When bis(ethylcyclopentadienyl)ruthenium adsorbed on a full inhibitor layer of ethanethiol (bound by EtSH → C2H5S* + ½ H2; 5.0 per nm²), less one molecule per cell, on bare TiN(100) (1.78 nm² cell) is calculated with rev-vdW-DF2//r2SCAN+rVV10 (remark: not checked against measurements), the molecular adsorption energy (negative if bound) is -0.85 eV.

When tetrakis(dimethylamido)hafnium adsorbed on a full inhibitor layer of FC6H4NH2 (bound by FC6H4NH2 + OH* → C6H5NF* + H2O; 3.3 per nm²), less one molecule per cell, on amorphous HfO2 with 6.7×10¹⁴ OH/cm² (in-plane cell area 1.19 nm²) is calculated with r2SCAN+rVV10 (remark: not checked against measurements; one patch of a glass that a learned potential made), the molecular adsorption energy (negative if bound) is -1.19 eV.

We ran rev-vdW-DF2//r2SCAN+rVV10 on tris(cyclopentadienyl)lanthanum adsorbed on a full inhibitor layer of aniline (bound by aniline → C6H6N* + ½ H2; 2.7 per nm²), less one molecule per cell, on clean W(110) (in-plane cell area 1.48 nm²) (remark: not checked against measurements) and found that its molecular adsorption energy (negative if bound) is -1.67 eV.

We ran optB88-vdW//r2SCAN+rVV10 on bis(1-dimethylamino-2-propoxo)nickel adsorbed on amorphous SiO2 with 4.1 OH per nm² (1.45 nm² cell) (remark: not checked against measurements; one patch of a glass that a learned potential made; the slab has a lower form) and found that its molecular adsorption energy (negative if bound) is -2.22 eV.

When H2O adsorbed on a full inhibitor layer of butanoic acid (bound by nPrCOOH + NH2* → C4H7O2* + NH3; 4.3 per nm²) on amorphous Si3N4 film surface with NH2 and NH site densities of 4.3 and 4.3 nm⁻², respectively (in-plane cell area 1.16 nm²) is calculated with r2SCAN+rVV10 (remark: this method missed its lab check on layers' densities and losses; one patch of a glass that a learned potential made; the slab has a lower form), the molecular adsorption energy (negative if bound) is -0.70 eV.

When HfCl4 adsorbed on a full inhibitor layer of p-toluidine (bound by toluidine → C7H8N* + ½ H2; 4.0 per nm²) on clean Cu(111) (in-plane cell area 1.48 nm²) is calculated with rev-vdW-DF2//r2SCAN+rVV10 (remark: not checked against measurements), the molecular adsorption energy (negative if bound) is -0.31 eV.

We ran r2SCAN+rVV10 on (cyclopentadienyl)tris(dimethylamido)hafnium adsorbed on a full inhibitor layer of butyltrihydroxysilane (bound by Si(nBu)(OH)3 → SiC4H11O3* + ½ H2; 5.1 per nm²) on bare Ru(0001) (1.57 nm² cell) (remark: not checked against measurements) and found that its molecular adsorption energy (negative if bound) is -0.71 eV.

When bis(ethylcyclopentadienyl)ruthenium adsorbed on a full inhibitor layer of butanethiol (bound by BuSH → C4H9S* + ½ H2; 6.5 per nm²), less one molecule per cell, on NiAl (110), bare (in-plane cell area 0.92 nm²) is calculated with r2SCAN+rVV10 (remark: not checked against measurements; the reference layer relaxed to a lower form), the molecular adsorption energy (negative if bound) is -0.76 eV.

We ran r2SCAN+rVV10 on H2 adsorbed on a full inhibitor layer of butanoic acid (bound by nPrCOOH → C4H7O* + O* + ½ H2; 3.9 per nm²) on clean Mo(110) (in-plane cell area 1.54 nm²) (remark: this method missed its lab check on layers' densities and losses) and found that its molecular adsorption energy (negative if bound) is -0.06 eV.